Simulation summary

Crystal & System & Theory & Remark & ΔE‡ relative to the separated reactants [eV] & Barrier height measured from the adsorbed state [eV] & ΔE$_{TS}$ = E$_{TS}$(with inhibitor) − E$_{TS}$(without inhibitor), best site on each surface [eV] & Adsorbed-product state energy with respect to the isolated reactants [eV] & Overall reaction energy, separated reactants to separated products [eV] \\
\hline
amorphous SiO2 with 4.1 OH per nm² & reaction O-H* + AlMe2(OiPr) → O-AlMe(OiPr)* + CH4 (AlMe2(OiPr) = isopropoxodimethylaluminium) at a full inhibitor layer of acetic acid (bound by AcOH + OH* → C2H3O2* + H2O; 3.4 per nm²), less one molecule per cell,, 1.45 nm² cell & rev-vdW-DF2//r2SCAN+rVV10 & not checked against measurements; one patch of a glass that a learned potential made; the slab has a lower form & -0.44 & 0.81 & 0.58 & -2.15 & -2.38 \\